HSE06 on r²SCAN geometries predicts that the recoil ejection of Ge from the surface of bare Si₀.₅Ge₀.₅(100)-p(2×2) with asymmetric dimers (kick 25° from the outward normal at a random open azimuth to the Ge atom, which has 2 Ge-Ge and 1 Ge-Si bonds to the surface and is outermost, 1.22 nm² cell at 0 K) (remark: not checked against measurements) has an energy to remove a neutral Ge atom to infinity without relaxation of 5.56 eV. r2SCAN meta-GGA predicts that the recoil ejection of O from the surface of rearranged form of amorphous SiO2 with OH (kick along the outward normal to the O atom, which has 2 O-Si bonds to the surface and lies 1.59 Å below the highest atom, 1.45 nm² cell at 0 K) (remark: not checked against measurements; a learned potential made the glass) has an energy to remove a neutral O atom to infinity without relaxation of 9.31 eV. HSE06 on r²SCAN geometries gives the recoil ejection of Br from the surface of (2×1)-reconstructed Si(100) surface with one H per dimer atom, of which 1.7 per nm² are then replaced with Br (PKA: outermost Br with 1 Br–Si bond to the surface, direction: outward normal, cell: 1.18 nm², temperature: 0 K) (remark: the same calculation in r2SCAN missed its lab check on differences between elements' cohesive energies) an energy to remove a neutral Br atom to infinity without relaxation of 3.62 eV. HSE06 on r²SCAN geometries predicts that the recoil ejection of NH4 from the surface of β-Si3N4(0001) with 6.0 NH2 and 6.0 NH per nm², then modified (added HCl: 2.7 per nm²) (kick along the outward normal to the group NH4 as a whole, which has no covalent bonds to the surface and whose N lies 1.01 Å below the highest atom, 1.50 nm² cell at 0 K) (remark: not checked against measurements; it's an ion on the surface but leaves neutral, so this includes moving an electron) has a frozen-fragment dissociation energy for loss of neutral NH₄ of 6.17 eV.